| Compound | Symmetry | Case | Method | Ionization potential [eV] |
|---|---|---|---|---|
| BrHORb₂ | P2₁/m | (010) face, d_slab = 8.8 Å | LDA | 4.9 |
| BaIrP | Cmce | (001) face, d_slab = 3.8 Å | PBEsol | 4.6 |
| I₄LiSc | C2/m | sheet, 1 ML | HSE06+D3 | 6.8 |
| Cl₆LiRbTe | P312 | (11-20) face, d_slab = 9.9 Å | HSE06 | 7.3 |
| BiCuSnTe₃ | P2₁/m | (110) face, d_slab = 7.7 Å | BEEF-vdW | 4.8 |
| BaSbTl | P6₃mc | (11-20) face, d_slab = 9.7 Å | HISS+SOC | 3.6 |
| BaZn2Sb2 | P-3m1 | (11-20) surface, 9.1 Å film | PBEsol | 3.5 |
| K₂PdF₄ (potassium tetrafluoropalladate(II)) | C2/m | (110) face, d_slab = 5.0 Å | HSE06 | 5.8 |